Calculated properties

HgCdS2 (space group P3m1) by HSE06 hybrid DFT → theoretical band gap 1.2 eV
LaNiRu (space group Imma, orthorhombic) by r2SCAN meta-GGA → theoretical band gap 0.0 eV
RbAgGeF6 (space group P63mc, hexagonal) by HSE06 hybrid DFT → theoretical band gap 5.1 eV
KNa3Pd10P20 (space group P-1, triclinic) by HSE06 hybrid DFT → theoretical band gap 1.2 eV
germanium disulfide (GeS2) (space group P42/nmc, tetragonal) by HSE06 hybrid DFT → theoretical band gap 2.5 eV; vs experimental value: GeS2 (amorphous): optical gap 3.07 eV (298 K, Tauc gap)
KSCN (space group Pbcm) by HSE06 hybrid DFT → theoretical band gap 5.2 eV
Sr11EuBi12Cu12S36 (space group Pm, monoclinic) by r2SCANh → theoretical band gap 1.1 eV
SnTa2O6 (space group Pnma, orthorhombic) by HSE06 hybrid DFT → theoretical band gap 3.4 eV
Ta3VSb12O32 (space group P1, triclinic) by HSE06 hybrid DFT → theoretical band gap 2.6 eV
Al17P18H3 (space group Cm) by HSE06 hybrid DFT → theoretical band gap 2.5 eV
Nb29Se6S4 (space group C2/m, monoclinic) by r2SCAN meta-GGA → theoretical band gap 0.0 eV
HfZr3O8 (space group I-42m, tetragonal) by r2SCAN meta-GGA → theoretical band gap 4.7 eV
Ca5TeS4 (space group R-3m) by DD-r2SCANH with spin-orbit coupling → theoretical band gap 2.2 eV
NiGaSn (space group Cmce, orthorhombic) by r2SCAN meta-GGA → theoretical band gap 0.0 eV
ScTaRe3Al (space group P63mc, hexagonal) by r2SCAN meta-GGA → theoretical band gap 0.0 eV
silicon carbide (SiC) (space group R3m, rhombohedral) by r2SCAN meta-GGA → theoretical band gap 2.3 eV; vs experimental value: SiC (4H, P63mc): band gap 3.26 eV (300 K)
Cs2HfI4Cl2 (space group I4/mmm, tetragonal) by HSE06 hybrid DFT → theoretical band gap 3.1 eV
Rb15Ag8Tb8CuCl48 (space group Fmm2, orthorhombic) by HSE06 hybrid DFT (remark: 4f levels left out) → theoretical band gap 4.0 eV
CdBeSe2 (space group I-42d, tetragonal) by DD-r2SCANH with spin-orbit coupling → theoretical band gap 3.2 eV
Na4Li5Mg6GaSb8O32 (space group I-4, tetragonal) by r2SCAN meta-GGA → theoretical band gap 2.8 eV
LiCuAl2Te4 (space group I-4) by HSE06 hybrid DFT → theoretical band gap 2.6 eV
K2SeS4 (space group P-4) by HSE06+D3 → theoretical band gap 3.0 eV
Zr3Al2Ge (space group Cmcm, orthorhombic) by r2SCAN meta-GGA → theoretical band gap 0.0 eV
YHf2N4 (space group I-42d) by r2SCAN meta-GGA → theoretical band gap 0.0 eV